Calculated properties

With binary-encounter-Bethe (BEB) theory on G0W0 levels//ωB97X-D3(BJ), we obtain for gaseous CoMe (name: methylcobalt) (remark: not checked against measurements) a total electron-impact ionization cross section at 8 eV of 0.0602 Å², a total electron-impact ionization cross section at 10 eV of 0.392 Å², a total electron-impact ionization cross section at 12 eV of 0.937 Å², a total electron-impact ionization cross section at 15 eV of 1.91 Å², a total electron-impact ionization cross section at 20 eV of 3.51 Å² and a total electron-impact ionization cross section at 30 eV of 5.67 Å².

Calculations on a Fe atom occupying a Ni lattice site in NiSi2 [No. 225] with r2SCAN yield a partial charge on iron from Bader analysis of -0.80 e, a local magnetic moment on Fe of 0 μB and a minimum Fe-Si distance of 2.30 angstrom.